DFT results

[DFT (r2SCAN)] low-density a-InGaZnO4 model with ρ = 5.24 g·cm⁻³, O atom (bonded to 2 In, 1 Ga and 1 Zn; 3.99 Å from the defect) at an O vacancy holding one H (charge +1; as H on metal; the missing O was bonded to 2 Ga and 2 Zn; nearest metals Ga at 1.8 Å, Ga at 1.9 Å, Zn at 2.6 Å, Zn at 3.3 Å and Zn at 3.6 Å) (remark: not checked against measurements; a learned potential made the glass; without the cell's charged background, about 0.2 eV higher per unit of positive charge; with the core hole its sign may differ): initial-state chemical shift of the O 1s binding energy from its mean in the defect-free film = 0.69 eV, O 1s binding energy shift in the initial-state approximation, relative to the same atom without the defect = -0.09 eV